Computed values

Formula  Symmetry  System  Functional  Remark  Result  expt.
BaNi₃Zn₂  P6/mmm  neutral missing zinc atom (V_Zn), 36 atoms/cell  r²SCAN  -  near-Fermi-level density of states (DOS, window half-width ≈ 0.4 eV) 0.509 states/eV per atom  -
D03 Fe₃Ga  Fm3̄m  -  LDA (VWN)  -  near-Fermi-level density of states (DOS, window half-width ≈ 0.4 eV) 1.082 states/eV per atom; electron spin polarization in an energy window around E_F -15.67 %; largest atomic spin magnetic moment 2.347 Bohr magnetons  ordered moment 1.5 μB (for Fe, 298 K, site A)
Au₂La₈Pt  C2/m  -  HSE12s  -  near-Fermi-level density of states (DOS, window half-width ≈ 0.4 eV) 0.814 states/eV per atom  -
TiO  P-62m  Pb substituting for Ti (3-fold site), 1 in 18  HSE03  -  near-Fermi-level density of states (DOS, window half-width ≈ 0.4 eV) 0.152 states/eV per atom  -
Nb4InGaC2  P-6m2  neutral C vacancy, 32-atom cell  HSE12s  -  near-Fermi-level density of states (DOS, window half-width ≈ 0.4 eV) 0.388 states/eV per atom  -
C₂SZr₃  P6₃/mmc  -  DFT-LDA  -  near-Fermi-level density of states (DOS, window half-width ≈ 0.4 eV) 0.213 states/eV per atom  -
AlMnSi  P4/nmm  substitutional indium on the aluminum site (In_Al), 1 out of 8  r²SCAN  -  near-Fermi-level density of states (DOS, window half-width ≈ 0.4 eV) 0.329 states/eV per atom; electron spin polarization in an energy window around E_F 20.47 %; net μ_spin per cell 17.15 Bohr magnetons; largest atomic spin magnetic moment 2.363 Bohr magnetons  -
Pd20Ag3Au  I4/mmm  -  GGA-PBEsol  -  near-Fermi-level density of states (DOS, window half-width ≈ 0.4 eV) 1.407 states/eV per atom; largest normal-mode wavenumber at the simulation cell's Brillouin-zone center 228.6 cm⁻¹; alloy formation enthalpy from the P4/mmm parent compounds Pd₅Au and Pd₅Ag -2.698 meV/atom  -
Co₄CuTi  F4̄3m  neutral missing copper atom (V_Cu), 24 atoms/cell  r2SCAN+rVV10  doubtful  near-Fermi-level density of states (DOS, window half-width ≈ 0.4 eV) 0.880 states/eV per atom; electron spin polarization in an energy window around E_F -55.33 %; net μ_spin per cell 22 Bohr magnetons; largest atomic spin magnetic moment 1.768 Bohr magnetons  -
Al₄Ni₅Sc  P4/mmm  substitutional copper on the nickel site (Cu_Ni) (14-fold site), 1 out of 20  GGA-PBEsol  -  near-Fermi-level density of states (DOS, window half-width ≈ 0.4 eV) 0.490 states/eV per atom  -
Ti3Ru2Cu  P4/mmm  -  DFT-LDA  -  near-Fermi-level density of states (DOS, window half-width ≈ 0.4 eV) 0.687 states/eV per atom  -
LaRu2Si2N  I4/mmm  Ge substituting for Si, 5.56% Ge  r2SCAN+SOC  -  near-Fermi-level density of states (DOS, window half-width ≈ 0.4 eV) 0.333 states/eV per atom  -